Within HSE06, a BaRu2O8(1 1 0) slab in C2/m (9.4 Å thick film) is found to have a CBM depth below vacuum of 5.98 eV.
Within EV93, Pb substituting for Mg (site 1 of 2) in CaMg6La in P-6m2 (1 in 36) is found to have a density of states within about 0.4 eV of the Fermi energy of 0.719 states/eV per atom.
Neutral antisite Sc on the Ti sublattice (Sc_Ti) (site 1 of 2) in ScTi3 in Pmmn (32-atom supercell) was studied in vdW-DF, where its density of states within about 0.4 eV of the Fermi energy equals 1.297 states/eV per atom.
Hf3GaC in Cmcm was studied in rMS-RPBEl, where its density of states within about 0.4 eV of the Fermi energy equals 0.543 states/eV per atom.
Ge2Si5C5 in P3m1 was studied in r2SCAN, where its density of states within about 0.4 eV of the Fermi energy equals 0.099 states/eV per atom.
Within LDA, VW in P4/nmm is found to have a density of states within about 0.2 eV of the Fermi energy of 0.849 states/eV per atom and a mean magnitude of the group velocity on the Fermi surface of 5.161 10⁵ m/s.
Within r2SCAN, Ta4MoCr in P4/mmm is found to have a density of states within about 0.2 eV of the Fermi energy of 1.011 states/eV per atom.
Within r2SCAN, a HfTa5Mo4(1 1 0) slab in P4/mmm (9.1 Å thick film) is found to have a surface energy per unit area of 2.57 J m⁻².